Within DFT (PBEsol), Fe2 Ga5 Sr1 (#71) is found to have a lowest zone-centre optic mode frequency (negative when imaginary) of 61.32 1/cm. Within MACE-MPA-0+D3(BJ) (machine-learned potential), Ge1 Hg3 O4 (#1) is found to have a lowest zone-centre optic mode frequency (negative when imaginary) of 36.53 1/cm. Cd1 K2 (#191) was studied in DFT-LDA, where its lowest zone-centre optic mode frequency (negative when imaginary) equals -44.87 1/cm. Al1 La1 O5 Ti1 (#15) was studied in MACE-MPA-0 (machine-learned potential), where its lowest zone-centre optic mode frequency (negative when imaginary) equals 50.64 1/cm. Li1 O6 Ru1 Sc2 (#12) was studied in SevenNet-l3i5 (machine-learned potential), where its lowest zone-centre optic mode frequency (negative when imaginary) equals 60.19 1/cm. Be2 P4 Si1 Sn1 (#82) was studied in PET-OMAD-S (machine-learned potential), where its lowest zone-centre optic mode frequency (negative when imaginary) equals 125.5 1/cm. SrZn2YTe4 (P2/m) was studied in MACE-MPA-0 (machine-learned potential), where its lowest zone-centre optic mode frequency (negative when imaginary) equals -57.38 1/cm. ordered W0.5Mo0.5Pt (#65) was studied in SevenNet-l3i5 (machine-learned potential), where its lowest zone-centre optic mode frequency (negative when imaginary) equals 43.32 1/cm.